DFT results

NaBiCu<sub>2</sub>O<sub>4</sub> (space group P4/nmm) by r2SCAN → maximum local moment m<sub>max</sub> 0.53 μ_B, μ<sub>0M</sub> 0.00 T, ferromagnetic stabilization energy relative to the lowest competing magnetic order -101 meV per magnetic atom
LiMnScSe<sub>3</sub> (space group P6<sub>3</sub>22) by r2SCAN+rVV10 → calculated energy gap 1.4 eV
TlReOCl<sub>4</sub> (space group C2/m) by r2SCAN+rVV10 → transport spin polarization for the optimal current direction 0.0 %, max. AM spin splitting 0.00 eV, mean altermagnetic spin-splitting energy ⟨ΔE⟩ 0.000 eV
Sr<sub>2</sub>Pd (space group Pnma) by r2SCAN → D(E<sub>F</sub>) 0.377 per eV per atom
TlBa2TaO6 (space group Fm-3m) by r2SCAN+rVV10 → energy above the convex hull of competing phases -40 meV per atom
RbCuCl2F (space group I4/mcm) by r2SCAN → volume per atom 22 Å3/atom
RbAu<sub>2</sub>Br<sub>7</sub> (space group P1) by HSE06 → calculated min. direct gap 1.59 eV
ScAl (space group Cmcm) by r2SCAN → volume per atom 20 Å3/atom
Li2SrH4 (space group Cmmm) by r2SCAN → net spin moment 0.0 μB per atom
Li<sub>4</sub>OsTaO<sub>7</sub> (space group P1) by r2SCAN → crystal density 6.59 g/cm^3, E<sub>coh</sub> per atom 5.45 eV atom⁻¹
sulvanite Cu3VS4 (space group P-43m) by r2SCAN, on the structure from r2SCAN+rVV10, of the electrons alone, at long wavelengths → r2SCAN refractive index 2.645, r²SCAN-calculated refractive index anisotropy Δn 0.000
Se<sub>2</sub>S (space group C2) by r2SCAN+rVV10 → first-step O<sub>2</sub> uptake by mass 16.8 %
Rb<sub>2</sub>TlScF<sub>6</sub> (space group F-43m) by HSE06 → calculated energy gap 7.0 eV
SnO (space group Cmcm) by PBE → crystal density 5.62 g/cm^3, energy above the convex hull of competing phases 154 meV per atom, E<sub>coh</sub> per atom 4.25 eV atom⁻¹; vs experiment: SnO (P4/nmm): cohesive energy = 837.1 kJ/mol, or 4.338 eV per atom (standard enthalpy of atomisation at 298 K); SnO (tetragonal, P4/nmm): density = 6.45 g/cm³ (298 K)
CePtIn<sub>2</sub> (space group Cmcm) by PBE → ΔE<sub>f</sub> -0.7 eV atom⁻¹
Rb8LaFe (space group Fmmm) by r2SCAN → crystal density 2.00 g/cm^3, energy above the convex hull of competing phases 105 meV per atom, E<sub>coh</sub> per atom 1.35 eV atom⁻¹, D(E<sub>F</sub>) 0.75 per eV per atom
RbSc2SbSe5 (space group P21/m) by r2SCAN+rVV10 → ΔE<sub>f</sub> -1.4 eV atom⁻¹
Rb<sub>2</sub>TeSe<sub>4</sub> (space group C2/m) by r2SCAN+rVV10 → calculated min. direct gap 1.30 eV
Mn<sub>2</sub>Rh<sub>4</sub>AlSi (space group P4/mmm) by PBE → volume per atom 14 Å3/atom
VRu<sub>2</sub>As (space group Fm-3m) by PBE → maximum local moment m<sub>max</sub> 1.39 μ_B, μ<sub>0M</sub> 0.40 T, abs(P(E<sub>F</sub>)) 92 %, ferromagnetic stabilization energy relative to the lowest competing magnetic order 4 meV per magnetic atom
Na<sub>2</sub>MgSiO<sub>4</sub> (space group Pc) by DD-r2SCANH → calculated energy gap 8.2 eV
LaB12 (space group Fm-3m) by PBE → net spin moment 0.0 μB per atom
Cu<sub>3</sub>Si (space group Fm-3m) by r2SCAN → volume per atom 12 Å3/atom
Cs<sub>2</sub>KAsF<sub>6</sub> (space group Fm-3m) by HSE06 → ΔE<sub>f</sub> -2.6 eV atom⁻¹